Calculated properties

When a pair made of substitutional tin on the indium site and an oxygen interstitial in c-In2O3 (charge 0, spin 1/2, on the In site with 6 O at a mean 2.19 Å, about C1 symmetry, nucleus: In with 6 O at 2.13 to 2.31 Å, 3.17 Å from the atom with the most spin) is calculated with PBEsol on HSE06 geometries (remark: this charge is never the stable one), the ¹¹⁵In nuclear quadrupole coupling constant is 193 MHz and the atomic spin population (Voronoi partitioning) is -0.002 electrons.